* alpha-NaAlH4: r²SCAN shifted to the HSE06 gap onset of direct absorption at 1 per μm 6.14 eV, calculated onset above band gap 0.34 eV, onset of direct absorption at 10 per μm 6.39 eV, direct absorption at 589 nm 0.00 per μm, efficiency of an ideal solar cell 0.5 μm thick by direct absorption 0.0 %
* C10H14ClNO3 (P21, #4): r²SCAN+rVV10 shifted to the HSE06 gap onset of direct absorption at 1 per μm 4.72 eV, calculated onset above band gap 0.00 eV, onset of direct absorption at 10 per μm 4.73 eV, direct absorption at 589 nm 0.00 per μm, efficiency of an ideal solar cell 0.5 μm thick by direct absorption 0.0 %
* C6H5BrN2O (P21/c, #14): r²SCAN+rVV10 shifted to the HSE06 gap onset of direct absorption at 1 per μm 4.34 eV, calculated onset above band gap 0.01 eV, onset of direct absorption at 10 per μm 4.60 eV, direct absorption at 589 nm 0.00 per μm, efficiency of an ideal solar cell 0.5 μm thick by direct absorption 0.0 %
* C13H13N3O (Pc, #7): r²SCAN+rVV10 shifted to the HSE06 gap onset of direct absorption at 1 per μm 3.94 eV, calculated onset above band gap 0.00 eV, onset of direct absorption at 10 per μm 3.96 eV, direct absorption at 589 nm 0.00 per μm, efficiency of an ideal solar cell 0.5 μm thick by direct absorption 0.1 %
* Na4PbF6 (Cmcm, #63): r²SCAN shifted to the HSE06 gap + SOC onset of direct absorption at 1 per μm 5.82 eV, calculated onset above band gap 0.19 eV, onset of direct absorption at 10 per μm 5.82 eV, direct absorption at 589 nm 0.00 per μm, efficiency of an ideal solar cell 0.5 μm thick by direct absorption 0.0 %
* BaMn2V2O8 (I41/acd, #142): r²SCAN+U shifted to the HSE06 gap onset of direct absorption at 1 per μm 3.54 eV, calculated onset above band gap 0.05 eV, onset of direct absorption at 10 per μm 3.66 eV, direct absorption at 589 nm 0.00 per μm, efficiency of an ideal solar cell 0.5 μm thick by direct absorption 1.1 %
* NH4Be2(BO3)F2 (R3, #146): r²SCAN+rVV10 shifted to the HSE06 gap onset of direct absorption at 1 per μm 8.62 eV, calculated onset above band gap 0.56 eV, onset of direct absorption at 10 per μm 10.06 eV, direct absorption at 589 nm 0.00 per μm, efficiency of an ideal solar cell 0.5 μm thick by direct absorption 0.0 %
* K2NaMoO3F3 (P42nm, #102): r²SCAN shifted to the HSE06 gap onset of direct absorption at 1 per μm 4.65 eV, calculated onset above band gap 0.00 eV, onset of direct absorption at 10 per μm 4.65 eV, direct absorption at 589 nm 0.00 per μm, efficiency of an ideal solar cell 0.5 μm thick by direct absorption 0.0 %
* NaAcO2 (I41/amd): r²SCAN shifted to the HSE06 gap onset of direct absorption at 1 per μm 4.13 eV, calculated onset above band gap 0.56 eV, onset of direct absorption at 10 per μm 5.37 eV, direct absorption at 589 nm 0.00 per μm, efficiency of an ideal solar cell 0.5 μm thick by direct absorption 0.4 %
* CaPbMnBr6 (P-31c, #163): r²SCAN+U+rVV10 shifted to the HSE06 gap onset of direct absorption at 1 per μm 4.17 eV, calculated onset above band gap 0.09 eV, onset of direct absorption at 10 per μm 4.39 eV, direct absorption at 589 nm 0.00 per μm, efficiency of an ideal solar cell 0.5 μm thick by direct absorption 0.0 %
* AlH3 (R-3c, #167): r²SCAN shifted to the HSE06 gap onset of direct absorption at 1 per μm 5.32 eV, calculated onset above band gap 1.87 eV, onset of direct absorption at 10 per μm 5.92 eV, direct absorption at 589 nm 0.00 per μm, efficiency of an ideal solar cell 0.5 μm thick by direct absorption 0.0 %
* C5H4O3 (P21/c, #14): r²SCAN+rVV10 shifted to the HSE06 gap onset of direct absorption at 1 per μm 4.64 eV, calculated onset above band gap 0.05 eV, onset of direct absorption at 10 per μm 4.68 eV, direct absorption at 589 nm 0.00 per μm, efficiency of an ideal solar cell 0.5 μm thick by direct absorption 0.0 %